DFT results

When the (20-21) facet of WC-type zirconium monosulfide (space group P-6m2, #187) is calculated with r2SCAN, the γ_surf is 1.74 J m-2. We ran r2SCAN on the (11-22) surface of Ta5Ir3O (space group P63/mcm) and found that its γ_surf is 2.52 J m-2. When YBiV2O8 (space group I-4) is calculated with r2SCAN, the formation energy from the elements is -2.69 eV per atom. When BeAl2S4 (space group I-4, #82) is calculated with r2SCAN, the formation energy from the elements is -1.24 eV per atom. When PtSn3O8 (space group Cmmm, #65) is calculated with HSE06, the formation energy from the elements is -1.38 eV per atom. We ran phonons at Γ and the response to a field (r2SCAN) on Sc5Pt2Au3Sn3Bi2 (space group Imm2, #44) (temperature: 300, bands: hse06, carriers: holes, doping: 19) and found that its low-frequency dielectric constant used as input to AMSET is 22.8 and its effective polar-optical-phonon (POP) energy is 22 meV. When ScFePt2 (space group P4/mmm) is calculated with phonons alone in PBEsol, with the spins held in order, at 300 K, the ρph(300 K) is 17.71 μΩ·cm and the mean free path of conduction electrons at 300 K limited by lattice vibrations alone is 8.3 nm. We ran phonons alone in r2SCAN, at 300 K on La3Ni4P4 (space group Immm, #71) and found that its conduction-electron mean free path at 300 K calculated with r2SCAN plus any correction for spin-orbit interaction is 2.8 nm and its ρph(300 K) from r2SCAN with any SOC correction is 136.46 μΩ·cm.